Computed values

When Al(CH3)3 adsorbed on Rh(111) precovered with 11.9 Al per nm² (1.01 nm² cell) is calculated with rev-vdW-DF2 (remark: an adsorbed state may be short-lived; the search may have missed a lower arrangement of the layer), the shortest Al_ads–Al_surf distance is 3.05 Å and the maximum Al-C bond length within the adsorbate is 2.00 Å.
When Al(CH₃)₂ adspecies on the Al termination of NiAl(100) is calculated with rev-vdW-DF2, the shortest Al_ads–Al_surf distance is 2.73 Å, the d(C_ads–Al_surf), shortest is 2.13 Å, the maximum Al-C bond length within the adsorbate is 2.28 Å and the maximum C-H bond length within the adsorbate is 1.11 Å.
We ran rev-vdW-DF2 on adsorbed Al(CH₃CH(CH₂)CH₃)2Cp on the aluminum-terminated (101̄1) face of Ni₂Al₃ (remark: an adsorbate's ring lies on the surface, and has nearly left its metal) and found that its shortest Al_ads–Al_surf distance is 2.69 Å, its d(C_ads–Al_surf), shortest is 2.07 Å, its maximum Al-C bond length within the adsorbate is 2.36 Å and its length of the longest C-C bond within the adsorbed species is 1.57 Å.